LDA+SOC gives AlB2-type zirconium diboride an electronic DOS in a window of about ±0.4 eV centered on the Fermi energy of 0.109 states/eV per atom.
r2SCAN gives PbMgSnS$_{3}$ [P3m1] a computed E$_{gap}$ of 0.28 eV.
PBEsol gives Ba$_{2}$HfS$_{2}$Se$_{2}$ [I4/mmm] (remark: doubtful) a harmonic mean of the directional hole effective masses of 0.534 m0.
RPA@r2SCAN gives AgHg$_{2}$BSe$_{4}$ [I$\bar{4}$] a ΔE$_{f}$ of -0.17 eV per atom.
PBEsol predicts that ordered Sc$_{0.5}$Al$_{0.5}$N [I4$_{1}$/amd] has a computed minimum direct energy gap of 0.934 eV.
SCAN+rVV10 predicts that ordered Mg$_{0.5}$Cd$_{0.5}$SnSb$_{2}$ [I$\bar{4}$] has a ΔE$_{f}$ of -0.06 eV per atom.
PBEsol predicts that Cs$_{2}$KInCl$_{6}$ [R$\bar{3}$] (remark: doubtful) has a harmonic mean of the directional hole effective masses of 2.969 m0.
HSE06 predicts that strontium diphosphate (Sr$_{2}$P$_{2}$O$_{7}$) [C2/m] has a computed minimum direct energy gap of 7.015 eV.